PBE gives ordered LiTa0.5Nb0.5S3 (space group #146) (+2% biaxial strain in the (0001) plane, other dimensions held) a mean distance to the nearest neighbour of 2.384 Å, a shortest distance from Nb to its first shell of neighbours of 2.328 Å and a longest distance from Nb to its first shell of neighbours of 2.671 Å.